At the RPBE//r2SCAN+rVV10 level, the reaction Al(NMe2)3* → Al vacancy + Al(NMe2)3(g) at a top Al atom (originally bonded to 3 F and 3 O) on (0001) surface of fluorinated α-Al2O3, 10.2 F atoms/nm² (1.37 nm² cell of a rebuilt version of the surface) (remark: not checked against measurements; a state may be metastable; the starting site has a lower form; the surface has many rebuilt forms, and lower ones may exist) shows a desorption energy of the volatile etch product of 2.59 eV.

According to ωB97M-V//r2SCAN+rVV10, the reaction Hf(C2H5)* + 3 F* → Hf vacancy + HfF3(C2H5)(g) at a top Hf atom (originally bonded to already come out onto the surface, 6.3 Å from its site, and has 6 F) on F-terminated m-HfO2(-111) (18.3 F nm⁻²) (1.31 nm² cell of a rebuilt version of the surface) (remark: not checked against measurements; the surface has many rebuilt forms, and lower ones may exist; the surface is metastable, as it has a lower form) has a desorption energy of the volatile etch product of 2.93 eV.

According to ωB97M-V//r2SCAN+rVV10, the reaction Zr(OCH3)2* + 2 F* → Zr vacancy + ZrF2(OCH3)2(g) at a top Zr atom (originally bonded to 6 F) on beta-ZrF4 (-111) (1.80 nm² surface cell) (remark: not checked against measurements) has a desorption energy of the volatile etch product of 3.16 eV.

According to RPBE//r2SCAN+rVV10, the reaction Al(CH3)3* → Al(CH3)3(g) at the added Al atom (originally bonded to 5 F) on AlF3/α-AlF3(01-12) with one AlF3 unit added (1.92 nm² surface cell) (remark: not checked against measurements; a state may be metastable) has a desorption energy of the volatile etch product of 0.87 eV.